First-principles data

Crystal  Space group  Case  Method  Result
double perovskite WCdBa2O6  Fm-3m  Ga replacing Cd, 1 in 4  r²SCAN  ΔE$_{sub}$ 0.96 eV
calcium zinc silicide CaZn$_{4}$Si$_{3}$  P4/mmm  As replacing Si (5-fold site), As doping level: 8.33%  r²SCAN  mean density of states in a window of roughly ±0.4 eV centred on E$_{F}$ 0.168 states/eV per atom
strontium gold silicide SrAu$_{6}$Si  R$\bar{3}$m  -  HSEsol  calculated bandgap 0.00 eV
InGa$_{7}$P$_{6}$Sb$_{2}$  Pm  -  r²SCAN  a-axis lattice constant 8.031 angstrom; lattice parameter b 4.014 angstrom; lattice parameter c 12.02 angstrom